DFT results

We ran r2SCAN on a Ga atom (bonded to 4 O and 1 H; to 4 O without the defect; 1.81 Å from the defect) at interstitial H (charge -1; as H on metal; nearest metals Ga at 1.7 Å, Ga at 1.8 Å, Ga at 2.8 Å, Ga at 3.0 Å and Ga at 3.6 Å) in amorphous ternary oxide containing gallium and zinc in a mole ratio of 5 to 1 (remark: such values missed their lab check; a learned potential made the glass; usually not the lowest form at this charge; includes a lasting rearrangement of the glass; the sign means little, as η is near 1) and found that its ⁷¹Ga quadrupolar coupling constant C_Q is 14.7 MHz and its EFG asymmetry parameter η is 0.99.
When a Ga atom (bonded to 6 O; to 5 O without the defect; 2.48 Å from the defect) at an O vacancy holding two H (charge +2; as one H on metal and a hydroxyl; the missing O was bonded to 2 In and 2 Ga; nearest metals Ga at 1.9 Å, Ga at 2.4 Å, In at 2.5 Å, In at 3.0 Å and In at 3.4 Å) in In-Ga-Zn oxide (amorphous, 2:3:1 metal atomic ratio) is calculated with HSE06 on r2SCAN geometries (remark: such values missed their lab check; a learned potential made the glass), the ⁷¹Ga quadrupolar coupling constant C_Q is -10.5 MHz.
When a Ga atom (bonded to 5 O; 3.58 Å from the defect) at an O vacancy holding one H (charge -1; as H on metal; the missing O was bonded to 1 In, 2 Ga and 1 Zn; nearest metals Zn at 2.1 Å, In at 2.2 Å, Ga at 2.2 Å, Ga at 2.8 Å and Zn at 3.1 Å) in In-Ga-Zn oxide (amorphous, 1:4:1 metal atomic ratio) is calculated with r2SCAN (remark: such values missed their lab check; a learned potential made the glass; it may ionize in a larger cell; metals trap two of the electrons, and in HSE06 such forms are almost never as stable as charge +1), the ⁷¹Ga quadrupolar coupling constant C_Q is -11.1 MHz and the EFG asymmetry parameter η is 0.58.
We ran r2SCAN on a Ga atom (bonded to 4 O; 3.03 Å from the defect) at an O vacancy (charge 0; the missing O was bonded to 2 In and 1 Ga; nearest metals In at 1.6 Å, Ga at 1.8 Å, In at 2.7 Å, Ga at 3.0 Å and Ga at 3.3 Å) in amorphous ternary oxide containing indium and gallium in a mole ratio of 1 to 2 (remark: such values missed their lab check; a learned potential made the glass) and found that its ⁷¹Ga quadrupolar coupling constant C_Q is 24.1 MHz and its EFG asymmetry parameter η is 0.39.
We ran r2SCAN on a Ga atom (bonded to 4 O; 2.33 Å from the defect) at interstitial H (charge +1; as a hydroxyl; nearest metals Ga at 2.3 Å, Ga at 2.4 Å, Ga at 2.6 Å, Zn at 2.6 Å and Zn at 3.0 Å) in amorphous ternary oxide containing gallium and zinc in a mole ratio of 2 to 1 (remark: such values missed their lab check; a learned potential made the glass) and found that its ⁷¹Ga quadrupolar coupling constant C_Q is 14.2 MHz and its EFG asymmetry parameter η is 0.88.
We ran HSE06 on r2SCAN geometries on a Ga atom (bonded to 4 O; 2.61 Å from the defect) at an O vacancy holding one H (charge -1; as H on metal; the missing O was bonded to 1 In and 2 Ga; nearest metals Ga at 1.7 Å, In at 1.8 Å, Ga at 2.2 Å, Ga at 3.2 Å and Ga at 3.3 Å) in amorphous ternary oxide containing indium and gallium in a mole ratio of 1 to 5 (remark: such values missed their lab check; a learned potential made the glass; metals trap two of the electrons, and in HSE06 such forms are almost never as stable as charge +1; the sign means little, as η is near 1) and found that its ⁷¹Ga quadrupolar coupling constant C_Q is -11.5 MHz.
We ran LAK on r2SCAN geometries on a Ga atom (bonded to 4 O; 2.63 Å from the defect) at an O vacancy holding one H (charge +1; as H on metal; the missing O was bonded to 3 Ga; nearest metals Ga at 1.6 Å, Ga at 2.8 Å, Ga at 3.0 Å, Ga at 3.1 Å and Ga at 3.3 Å) in amorphous Ga2O3 (remark: such values missed their lab check; a learned potential made the glass) and found that its ⁷¹Ga quadrupolar coupling constant C_Q is 17.1 MHz.
When a Ga atom (bonded to 5 O at 1.81 to 2.09 Å) in In-Ga-Zn oxide (amorphous, 3:2:1 metal atomic ratio) (defect-free, quenched sample 4) is calculated with LAK on r2SCAN geometries (remark: such values missed their lab check; a learned potential made the glass), the ⁷¹Ga quadrupolar coupling constant C_Q is -26.1 MHz.